crystal, symmetry, method, result
cubic YbNiH3, Pm-3m, DFT-r2SCAN, Drude plasma frequency calculated with r2SCAN 4.01 eV; Ziman resistivity ρe-ph at T = 77 K 0.49 μΩ cm; temperature coefficient of the phonon-limited resistivity at room temperature in r2SCAN 0.67 % per K; Drude relaxation time at room temperature (r2SCAN) 56.6 fs; resistivity ratio of the least conductive to the most conductive direction at the r2SCAN level 1; ρph(300 K) along the best-conducting direction (r2SCAN) 5.38 μΩ cm
HoCd, Pm-3m, DFT-r2SCAN, Drude plasma frequency calculated with r2SCAN 4.50 eV; r2SCAN resistivity of a square wire of width 8 nm at room temperature 41.9 μΩ cm; Ziman resistivity ρe-ph at T = 77 K 6.21 μΩ cm; temperature coefficient of the phonon-limited resistivity at room temperature in r2SCAN 0.343 % per K; Drude relaxation time at room temperature (r2SCAN) 8.3 fs; resistivity ratio of the least conductive to the most conductive direction at the r2SCAN level 1
Y2RuIn, P4/mmm, DFT-r2SCAN, "Drude plasma frequency calculated with r2SCAN 4.37 eV; r2SCAN resistivity of a square wire of width 8 nm at room temperature 20.7 μΩ cm; phonon contribution to the resistivity at 77 K (Ziman formula, r2SCAN meta-GGA) 3.92 μΩ cm; temperature coefficient of the phonon-limited resistivity at room temperature in r2SCAN 0.35 % per K; Drude relaxation time at room temperature (r2SCAN) 13.3 fs; resistivity ratio of the least conductive to the most conductive direction at the r2SCAN level 2.01"
orthorhombic TiTcAs2, Pmc2_1, DFT-r2SCAN, "Drude plasma frequency calculated with r2SCAN 2.66 eV; r2SCAN resistivity of a square wire of width 8 nm at room temperature 113.0 μΩ cm; phonon contribution to the resistivity at 77 K (Ziman formula, r2SCAN meta-GGA) 18.52 μΩ cm; temperature coefficient of the phonon-limited resistivity at room temperature in r2SCAN 0.363 % per K; Drude relaxation time at room temperature (r2SCAN) 6.2 fs; ρ_max/ρ_min over crystal directions 1.47"
YMgIn, P-62m, DFT-r2SCAN, "Drude plasma frequency calculated with r2SCAN 1.69 eV; phonon contribution to the resistivity at 77 K (Ziman formula, r2SCAN meta-GGA) 6.28 μΩ cm; temperature coefficient of the phonon-limited resistivity at room temperature in r2SCAN 0.35 % per K; Drude relaxation time at room temperature (r2SCAN) 48.1 fs; resistivity ratio of the least conductive to the most conductive direction at the r2SCAN level 2.82; ρph(300 K) along the best-conducting direction (r2SCAN) 20.27 μΩ cm"
orthorhombic Sr3Al2Si2, Immm, DFT-r2SCAN, "Drude plasma frequency calculated with r2SCAN 2.34 eV; r2SCAN resistivity of a square wire of width 8 nm at room temperature 49.2 μΩ cm; phonon contribution to the resistivity at 77 K (Ziman formula, r2SCAN meta-GGA) 7.94 μΩ cm; temperature coefficient of the phonon-limited resistivity at room temperature in r2SCAN 0.37 % per K; Drude relaxation time at room temperature (r2SCAN) 15.9 fs; ρ_max/ρ_min over crystal directions 16.55"
hexagonal TiP (titanium phosphide), P6_3/mmc, DFT-r2SCAN, "Drude plasma frequency calculated with r2SCAN 2.86 eV; r2SCAN resistivity of a square wire of width 8 nm at room temperature 43.7 μΩ cm; phonon contribution to the resistivity at 77 K (Ziman formula, r2SCAN meta-GGA) 2.12 μΩ cm; temperature coefficient of the phonon-limited resistivity at room temperature in r2SCAN 0.41 % per K; Drude relaxation time at room temperature (r2SCAN) 21.6 fs; ρ_max/ρ_min over crystal directions 1.44"
orthorhombic Ba4TlSn3, Pmm2, DFT-r2SCAN, Drude plasma frequency calculated with r2SCAN 1.80 eV; r2SCAN resistivity of a square wire of width 8 nm at room temperature 84.9 μΩ cm; Ziman resistivity ρe-ph at T = 77 K 21.86 μΩ cm; temperature coefficient of the phonon-limited resistivity at room temperature in r2SCAN 0.34 % per K; Drude relaxation time at room temperature (r2SCAN) 15.8 fs; resistivity ratio of the least conductive to the most conductive direction at the r2SCAN level 52.24
tetragonal RbCu4S3, P4/mmm, DFT-r2SCAN, "Drude plasma frequency calculated with r2SCAN 2.14 eV; r2SCAN resistivity of a square wire of width 8 nm at room temperature 85.0 μΩ cm; phonon contribution to the resistivity at 77 K (Ziman formula, r2SCAN meta-GGA) 16.90 μΩ cm; temperature coefficient of the phonon-limited resistivity at room temperature in r2SCAN 0.352 % per K; Drude relaxation time at room temperature (r2SCAN) 12.4 fs; ρ_max/ρ_min over crystal directions 8.64"
Zr6RuSb2, P-62m, DFT-r2SCAN, "Drude plasma frequency calculated with r2SCAN 2.99 eV; r2SCAN resistivity of a square wire of width 8 nm at room temperature 66.8 μΩ cm; phonon contribution to the resistivity at 77 K (Ziman formula, r2SCAN meta-GGA) 23.72 μΩ cm; temperature coefficient of the phonon-limited resistivity at room temperature in r2SCAN 0.35 % per K; Drude relaxation time at room temperature (r2SCAN) 4.5 fs; ρ_max/ρ_min over crystal directions 4.07"